With LC-ωPBE-D3(BJ)/SMD//B3LYP-D4, we obtain for the aqueous cleavage of the B-O bond of BF2-OSi(OH)3 (a cluster model of borosilicate glass) by HF (3 further explicit waters, etchant at 1 mol/L, associative path) (remark: this method missed its lab check; no saddle was found, so a constrained structure stands in for it) a ΔG‡ of the second TS (B–O scission with H transfer, 25 °C) measured from the separated reactants of 45.3 kJ/mol.
With ωB97M-V//r2SCAN+rVV10, we obtain for HNMe2 adsorbed on Si(100)-(2×1), with one F on each dimer atom (coverage 0.85 × 10¹⁴ cm⁻², molecular state) (remark: not checked against measurements) an E_ads (negative for stable adsorption) of -0.80 eV.
Calculations on ring opening of adsorbed cyclo[C(C)CCHC(CC)CHCH] to CCHC(CC)CHCHCC* on Ru(0001) with rev-vdW-DF2 yield a C···C distance in the TS, breaking bond of 2.00 Å, a TS imaginary mode frequency with a frozen slab (absolute value) of 412 1/cm, a q_ads(TS), net Bader charge of -1.59 e and a ΔZPE‡ (forward) of -0.05 eV.
Calculations on the cleavage of the Mo–O bond by HF in water for the MoO2(OH)-OMoO2OH cluster model of MoO3 (3 additional explicit water molecules, 1 M etchant, pathway in which the metal first binds the incoming group) with r2SCAN-D4/SMD//B3LYP-D4 (remark: this method missed its lab check; the change with temperature is unreliable; the metal has fewer neighbors than in many solids, so may react far more easily than its film; the metal may hold too few waters; ωB97M-V's barriers on metals are below measured ones; forms with a further bridge, which can be much lower, were left out) yield a decadic logarithm of the Eyring–Polanyi rate per bond in s⁻¹ at 80 °C with etchant at 1 mol dm⁻³ of 5.9.
Calculations on a free-standing (10-10) film of 8 cation layers cut from wurtzite (P63mc) AlN (bare) with r2SCAN+rVV10 (remark: not checked against measurements) yield a ratio of mid-film to bulk polar displacement along the bulk polar direction of 100 %, a modulus of the in-plane polar displacement uIP (cations relative to anions, slab centre) of 0.589 Å and an out-of-plane polar displacement of cations relative to anions at the film centre (magnitude) of 0.000 Å.
With r²SCAN, we obtain for a Zn atom (bonded to 4 O; 3.83 Å from the defect) at an O vacancy (charge +2; the missing O was bonded to 2 In and 1 Zn; nearest metals In at 2.3 Å, Zn at 2.3 Å, In at 2.7 Å, Zn at 2.8 Å and Zn at 2.9 Å) in a-InZnO (In:Zn = 1:3) (remark: such values missed their lab check; a learned potential made the glass; the sign means little, as η is near 1) a C_Q (e²qQ/h) of ⁶⁷Zn of 18.6 MHz and an asymmetry ηQ of the quadrupole coupling tensor of 0.92.
Calculations on the reaction Sc(CH3C(O)CHC(CH2)O)* → Sc* + CH3C(O)CHC(CH2)O* on Al/Sc-terminated Al3Sc(111) with rev-vdW-DF2 (remark: the saddle has no imaginary mode on a rigid slab; DFT didn't follow the whole path) yield a TS Sc···C distance (bond cleavage) of 5.71 Å, a q_ads(TS), net Bader charge of -0.99 e and a ΔZPE‡ (forward) of -0.02 eV.
Calculations on gaseous SiH2MeCl (name: chloro(methyl)silane) with binary-encounter-Bethe (BEB) theory on Hartree-Fock orbitals with an ωB97M-V threshold (remark: not checked against measurements) yield an ionization rate constant Kiz for Maxwellian electrons at Te = 2 eV of 1.4e-16 m³/s, an ionization rate constant Kiz for Maxwellian electrons at Te = 3 eV of 1.5e-15 m³/s, an ionization rate constant Kiz for Maxwellian electrons at Te = 5 eV of 1.1e-14 m³/s and an ionization rate constant Kiz for Maxwellian electrons at Te = 10 eV of 6.6e-14 m³/s.
Calculations on perovskite SrTiO3 with 1 Ba for Sr in 4 formula units ((001) film at 0% biaxial strain, space group Pm, pseudocubic axes a ≤ b, single domain at 0 K and fixed strain) with r2SCAN+rVV10 with PBEsol's Born charges and ε∞ (remark: this method missed its lab check; functionals disagree over twofold along one direction; for one orientation of the dopants; the cell is polar, so this may be a frozen ferroelectric's response; omits the quantum motion that keeps real SrTiO3 non-polar) yield a mean static dielectric constant ε0 of 215, a through-thickness static relative permittivity of 249, a static κ along the a axis of 199, an εb(0) of 199 and an εc(0) of 249.
Calculations on gaseous H2O2 (name: hydrogen peroxide) with ωB97X-D3(BJ) yield a Hirshfeld charge on each OH group of 0 e.
Calculations on the point defect O_i in beta-Ga2O3 in C2/m (charge -1, spin 1/2, about Ci symmetry, nucleus: O with 3 Ga at 1.87 to 1.93 Å and 1 O at 2.13 Å, 2.13 Å from the atom with the most spin, mean of 2 alike) with PBEsol on HSE06 geometries (remark: this charge is never the stable one) yield an a_iso(¹⁷O) of -42.2 MHz, a ¹⁷O anisotropic HFCC A_aniso (A∥ = A_iso + 2A_aniso) of -33.4 MHz, a ¹⁷O NQCC of 2.59 MHz and a net spin within the atom's Voronoi cell of 0.196 electrons.
Calculations on a Ga atom (bonded to 4 O; 3.96 Å from the defect) at an O vacancy holding one H (charge +1; as H on metal; the missing O was bonded to 1 In, 2 Ga and 1 Zn; nearest metals Ga at 2.0 Å, Ga at 2.2 Å, Zn at 2.2 Å, In at 2.6 Å and Ga at 2.9 Å) in amorphous In-Ga-Zn-O (In:Ga:Zn = 2:3:1) with r²SCAN (remark: not checked against measurements; a learned potential made the glass; includes a lasting rearrangement of the glass; without the cell's charged background, about 0.2 eV higher per unit of positive charge; with the core hole its sign may differ) yield an initial-state Ga 1s core-level binding energy shift relative to the Ga average in the defect-free film of -0.31 eV and a defect-induced initial-state shift in the Ga 1s binding energy of the same atom of 0.24 eV.